{"formula": "chlorinated monoclinic HfO2(-111), with 2.3 terminal Cl and 6.9 bridging Cl per nm²", "case": "recoil ejection of Cl from the surface, kick along the outward normal to the Cl atom, which has 1 Cl-Hf bond to the surface and is outermost, 1.31 nm² cell at 0 K, one trajectory after a recoil of 5.187 eV", "xc": "r²SCAN molecular dynamics", "remark": "the fragment may still share charge with the slab where its flight was stopped", "ΔE_pot at 9.99 fs [eV]": 0.75, "ΔE_pot at 21.66 fs [eV]": 1.83, "ΔE_pot at 35.19 fs [eV]": 2.66, "ΔE_pot at 48.19 fs [eV]": 3.19, "ΔE_pot at 65.8 fs [eV]": 3.59}